DFT results

[r2SCAN meta-GGA] cubic InMgYSr (space group F-43m): electronic density of states at the Fermi level N(EF) = 0.54 per eV per atom
[r2SCAN+U] FeP3O9 (space group P212121): maximum local spin magnetic moment μ_spin within a sphere = 4.10 μB, mean spin splitting ⟨ΔEs⟩ of the filled bands (topmost 1 eV) = 0.010 eV, avg. spin splitting (CBM to CBM + 1 eV) = 0.00 eV, relative energy of the lowest-lying non-altermagnetic spin structure (lowest altermagnet taken as zero) = 0.2 meV per magnetic atom
[r2SCAN meta-GGA] cubic Cu3Dy3Sb4 (space group I-43d): electric field gradient Vzz at Cu = 0.40 ×10²¹ V/m², EFG asymmetry parameter η at the Cu site = 0.00, Cu quadrupolar coupling constant CQ (absolute value) = 2.11 MHz, highest nuclear quadrupole resonance frequency of copper = 1.05 MHz, electric field gradient Vzz at Sb = -16.7 ×10²¹ V/m², EFG asymmetry parameter η at the Sb site = 0.00
[r2SCAN meta-GGA] Ni21InB20 (space group Pm-3m): electronic density of states at the Fermi level N(EF) = 0.40 per eV per atom
[r2SCAN meta-GGA] Co3NiRh4 (space group I4/mmm): average imaginary part of the interband relative permittivity (800–2500 nm) = 45
[r2SCAN meta-GGA] orthorhombic In2CoMg (space group Imm2): maximum local spin magnetic moment μ_spin within a sphere = 1.17 μB
[r2SCAN meta-GGA] Gd6OsO12 (space group R-3): unsigned on-site spin magnetic moment (Gd, w/ SOC) = 6.80 μB, unsigned on-site spin magnetic moment (Os, w/ SOC) = 0.86 μB, spin contribution to the total magnetic moment with SOC = 15.85 μB per formula unit
[r2SCAN+U shifted to the HSE06 gap] SrCaMnO4 (space group I4mm): refractive index in the long-wavelength limit = 2.20, electronic dielectric constant = 4.86, refractive index at a wavelength of 589 nm = 2.34, optical anisotropy Δn in the long-wavelength limit = 0.017, birefringence at 589 nm = 0.023, energy at which direct absorption first reaches 1 per micrometre = 2.67 eV
[r2SCAN+rVV10] Na3Tm2BiSe6 (space group C2/m): distance between the nearest thulium and selenium atoms = 2.83 Å, distance between the nearest bismuth and selenium atoms = 2.92 Å, distance between the nearest sodium and selenium atoms = 2.94 Å
[r2SCAN+rVV10] monoclinic PaTmBa2S6 (space group P21/c): electron effective mass for density of states calculations = 22 mₑ, NC (300 K) = 2.5e+21 cm⁻³, splitting between the lowest and second-lowest conduction bands = 0.00 eV, hole effective mass mh* = 3.5 mₑ, mdh* = 8.5 mₑ, effective DOS Nv (T = 300 K) = 6.2e+20 cm⁻³
[r2SCAN meta-GGA] monoclinic PdSeO4 (space group C2/c): electron effective mass for density of states calculations = 6.5 mₑ, NC (300 K) = 4.1e+20 cm⁻³, splitting between the lowest and second-lowest conduction bands = 0.00 eV, hole effective mass mh* = 5.9 mₑ, mdh* = 11 mₑ, effective DOS Nv (T = 300 K) = 8.9e+20 cm⁻³
[r2SCAN+rVV10 shifted to the HSE06 gap] cubic PdTl2Cl6 (space group Fm-3m): absorption coefficient at 589 nm from direct transitions = 0.54 per μm, ideal solar cell efficiency for a 0.5 μm thick absorber with direct absorption only = 14.9 %